First-principles data

Formula & Symmetry & Case & Functional & ΔM$_{tot}$ per vacancy [μ_B] \\
\hline
monoclinic Y$_{4}$RhSn$_{4}$ & C2/m & neutral vacancy on the Sn sublattice (V$_\text{Sn}$) & r²SCAN & 0.43 \\
LiZr3NiPt2AlSn2 & Imm2 & neutral Ni vacancy & GGA-PBEsol & 0.00 \\
orthorhombic Zn$_{3}$MoN$_{4}$ & Pmn2$_{1}$ & neutral vacancy on the N sublattice (V$_\text{N}$) & r²SCAN & 1 \\
Ba3SrTi4O12 & I4mm & neutral O vacancy & r²SCAN & 0.00 \\